Rh incorporated on the Si sublattice (RhSi) in 4H-SiC (4H polytype, charge 0, spin 1/2, on the hexagonal site of Si, about Cs symmetry, nucleus: Si with 4 C at 1.87 to 1.89 Å, 3.12 Å from the atom with the most spin, mean of 2 alike) was studied in HSE (remark: the isotropic part lacks core polarization), where its isotropic part of the ²⁹Si hyperfine tensor equals -20.8 MHz and its axial component b of the ²⁹Si hyperfine tensor (A∥ = a + 2b) equals -1.50 MHz.